## Pd3Ag3Au2 in Immm
DFT-r2SCAN results
principal EFG component Vzz at the Au site: 1.59 ×10²¹ V/m²
EFG asymmetry parameter η at the Au site: 0.21
magnitude of the Au quadrupole coupling constant: 21.0 MHz
highest nuclear quadrupole resonance frequency of gold: 10.6 MHz

## tetragonal IrAuZn in P4/nmm, No. 129
DFT-r2SCAN results
principal EFG component Vzz at the Ir site: 1.44 ×10²¹ V/m²
EFG asymmetry parameter η at the Ir site: 0.00
magnitude of the Ir quadrupole coupling constant: 28.5 MHz
highest nuclear quadrupole resonance frequency of iridium: 14.2 MHz
principal EFG component Vzz at the Au site: 11.6 ×10²¹ V/m²
EFG asymmetry parameter η at the Au site: 0.00

## orthorhombic MnPd5Au2 in Pbam, No. 55
DFT-r2SCAN results
principal EFG component Vzz at the Au site: -4.27 ×10²¹ V/m²
EFG asymmetry parameter η at the Au site: 0.21

## orthorhombic Ca2AuSb in Amm2, No. 38
r2SCAN+rVV10 results
principal EFG component Vzz at the Au site: 37.1 ×10²¹ V/m²
EFG asymmetry parameter η at the Au site: 0.22
magnitude of the Au quadrupole coupling constant: 491 MHz
highest nuclear quadrupole resonance frequency of gold: 248 MHz

## tetragonal Ti2Fe2CoIrAl2 in P-4m2, No. 115
DFT-r2SCAN results
principal EFG component Vzz at the Ir site: 1.60 ×10²¹ V/m²
EFG asymmetry parameter η at the Ir site: 0.00
magnitude of the Ir quadrupole coupling constant: 31.7 MHz
highest nuclear quadrupole resonance frequency of iridium: 15.8 MHz

## monoclinic PtGa2Al8 in C2/m, No. 12
DFT-r2SCAN results
principal EFG component Vzz at the Pt site: 5.18 ×10²¹ V/m²
EFG asymmetry parameter η at the Pt site: 0.19

## tetragonal Rh2Pt9Au in P4/mmm, No. 123
DFT-r2SCAN results
principal EFG component Vzz at the Au site: 3.01 ×10²¹ V/m²
EFG asymmetry parameter η at the Au site: 0.00
magnitude of the Au quadrupole coupling constant: 39.8 MHz
highest nuclear quadrupole resonance frequency of gold: 19.9 MHz

## Zr3Pt2AuAl3 in P-62m
DFT-r2SCAN results
principal EFG component Vzz at the Au site: -8.89 ×10²¹ V/m²
EFG asymmetry parameter η at the Au site: 0.00
magnitude of the Au quadrupole coupling constant: 118 MHz
highest nuclear quadrupole resonance frequency of gold: 58.8 MHz

## orthorhombic HfIrAl in Pnma, No. 62
DFT-r2SCAN results
principal EFG component Vzz at the Ir site: -28.9 ×10²¹ V/m²
EFG asymmetry parameter η at the Ir site: 0.99

## tetragonal Ni12PtGa3 in P4/mmm, No. 123
DFT-r2SCAN results
principal EFG component Vzz at the Pt site: 2.79 ×10²¹ V/m²
EFG asymmetry parameter η at the Pt site: 0.00

## orthorhombic La5Pt2In4 in Pbam, No. 55
DFT-r2SCAN results
principal EFG component Vzz at the Pt site: 35.8 ×10²¹ V/m²
EFG asymmetry parameter η at the Pt site: 0.79

## rhombohedral Sc4PtAg2In in R-3m, No. 166
DFT-r2SCAN results
principal EFG component Vzz at the Pt site: 14.0 ×10²¹ V/m²
EFG asymmetry parameter η at the Pt site: 0.00

## tetragonal Pd5AuBi in P4/mmm, No. 123
DFT-r2SCAN results
principal EFG component Vzz at the Au site: 0.39 ×10²¹ V/m²
EFG asymmetry parameter η at the Au site: 0.00
magnitude of the Au quadrupole coupling constant: 5.20 MHz
highest nuclear quadrupole resonance frequency of gold: 2.60 MHz

## rhombohedral PdCu3Au3 in R-3, No. 148
DFT-r2SCAN results
principal EFG component Vzz at the Au site: 1.96 ×10²¹ V/m²
EFG asymmetry parameter η at the Au site: 0.82
magnitude of the Au quadrupole coupling constant: 25.9 MHz
highest nuclear quadrupole resonance frequency of gold: 14.3 MHz

## hexagonal Mg2IrGa in P63/mmc, No. 194
DFT-r2SCAN results
principal EFG component Vzz at the Ir site: -3.56 ×10²¹ V/m²
EFG asymmetry parameter η at the Ir site: 0.00

## tetragonal HfRu2IrB in P4/mmm, No. 123
DFT-r2SCAN results
principal EFG component Vzz at the B site: -0.12 ×10²¹ V/m²
magnitude of the B quadrupole coupling constant: 0.119 MHz
highest nuclear quadrupole resonance frequency of boron: 0.060 MHz

## tetragonal caesium hexachloroosmate (Cs2OsCl6) in I4/mmm, No. 139
r2SCAN+rVV10 results
principal EFG component Vzz at the Os site: 38.6 ×10²¹ V/m²
EFG asymmetry parameter η at the Os site: 0.09

## orthorhombic NaYb2OsO6 in Pmn21, No. 31
DFT-r2SCAN results
principal EFG component Vzz at the Os site: -7.49 ×10²¹ V/m²
EFG asymmetry parameter η at the Os site: 0.07

## triclinic Co2Ni2Pt7 in P-1, No. 2
DFT-r2SCAN results
principal EFG component Vzz at the Co site: -3.06 ×10²¹ V/m²

## hexagonal Y5Ir3 in P63/mcm, No. 193
DFT-r2SCAN results
principal EFG component Vzz at the Ir site: -12.1 ×10²¹ V/m²
EFG asymmetry parameter η at the Ir site: 0.96
magnitude of the Ir quadrupole coupling constant: 239 MHz
highest nuclear quadrupole resonance frequency of iridium: 137 MHz

## orthorhombic LaSc in Cmcm, No. 63
DFT-r2SCAN results
principal EFG component Vzz at the La site: 11.7 ×10²¹ V/m²
EFG asymmetry parameter η at the La site: 0.60
magnitude of the La quadrupole coupling constant: 58.4 MHz
highest nuclear quadrupole resonance frequency of lanthanum: 12.1 MHz
principal EFG component Vzz at the Sc site: 0.74 ×10²¹ V/m²
EFG asymmetry parameter η at the Sc site: 0.78

## orthorhombic CrNi2Ir2 in Immm, No. 71
DFT-r2SCAN results
principal EFG component Vzz at the Ir site: -7.42 ×10²¹ V/m²
EFG asymmetry parameter η at the Ir site: 0.55
magnitude of the Ir quadrupole coupling constant: 146 MHz
highest nuclear quadrupole resonance frequency of iridium: 76.7 MHz

## orthorhombic Ca2Hg in Pnma, No. 62
DFT-r2SCAN results
principal EFG component Vzz at the Hg site: -11.4 ×10²¹ V/m²
EFG asymmetry parameter η at the Hg site: 0.79
magnitude of the Hg quadrupole coupling constant: 107 MHz
highest nuclear quadrupole resonance frequency of mercury: 58.5 MHz

## monoclinic La4IrTe3 in P2/c, No. 13
r2SCAN+rVV10 results
principal EFG component Vzz at the Ir site: 36.0 ×10²¹ V/m²
EFG asymmetry parameter η at the Ir site: 0.13
magnitude of the Ir quadrupole coupling constant: 711 MHz
highest nuclear quadrupole resonance frequency of iridium: 356 MHz